When AlC6As [P63mc] is calculated with r2SCAN meta-GGA (remark: without LO-TO splitting), the highest zone-center phonon is 2088 cm⁻¹.

We ran r2SCANh on CdInGaGeN4 [Pc] (remark: without LO-TO splitting) and found that its highest zone-center phonon is 757 cm⁻¹.